crystal & symmetry & case & method & remark & result \\
\hline
α-aluminum(III) oxide & No. 167 & Ca incorporated on the Al sublattice adjacent to Ca incorporated on the Al sublattice, most stable geometry for each charge state & DD-r2SCAN & not checked against measurements & relaxation volume for q = -1, E$_F$ at the VBM 23.5 Å3; defect relaxation volume in charge state -1 at E$_F$ = E$_{CBM}$ 15.5 Å3 \\
4H-SiC & P63mc & S on C's site next to interstitial F, in its lowest form at each charge & DD-r2SCAN & not checked against measurements & relaxation volume for q = +1, E$_F$ at the VBM 17.3 Å3; defect relaxation volume in charge state +1 at E$_F$ = E$_{CBM}$ 17.8 Å3; ∂E^f/∂ε$_{biax}$, (001) plane, tensile ε > 0, q = +1, E$_F$ = VBM -477 meV/%; strain derivative of the defect formation energy for uniaxial stress along [100] (tensile strain positive), charge state +1, E$_F$ at the VBM, minimum over defect orientations -191 meV/%; max. dE_f/dε over orientations (uniaxial stress ∥ [100], tensile ε > 0, q = +1, E$_F$ = E$_{VBM}$) -189 meV/% \\
m-hafnium(IV) oxide & - & Lu incorporated on the Hf sublattice adjacent to Y incorporated on the Hf sublattice, most stable geometry for each charge state & hybrid DFT (HSE06) & the pair may not be bound; not checked against measurements & relaxation volume for q = -2, E$_F$ at the VBM 13.2 Å3; defect relaxation volume in charge state -2 at E$_F$ = E$_{CBM}$ 13.1 Å3; ∂E^f/∂ε$_{biax}$, (001) plane, tensile ε > 0, q = -2, E$_F$ = VBM -284 meV/%; strain coefficient of the formation energy for uniaxial stress along [100], tension positive, charge state q = -2, E$_F$ = VBM -149 meV/% \\
bixbyite yttrium sesquioxide & - & N incorporated on the O sublattice adjacent to Si incorporated on the Y sublattice, most stable geometry for each charge state & hybrid DFT (HSE06) & not checked against measurements & relaxation volume for q = -2, E$_F$ at the VBM 3.0 Å3; defect relaxation volume in charge state -2 at E$_F$ = E$_{CBM}$ -6.3 Å3; lowest (most negative or least positive) strain derivative of the formation energy among defect orientations, (001) biaxial tension, charge state -2, Fermi level at the valence band maximum -41 meV/%; biaxial strain coefficient of the defect formation energy ((001) plane, tensile positive), highest value over all orientations, charge state -2, Fermi energy at the valence-band edge -13 meV/%; strain derivative of the defect formation energy for uniaxial stress along [110] (tensile strain positive), charge state -2, E$_F$ at the VBM, minimum over defect orientations -81 meV/%; max. dE_f/dε over orientations (uniaxial stress ∥ [110], tensile ε > 0, q = -2, E$_F$ = E$_{VBM}$) 60 meV/% \\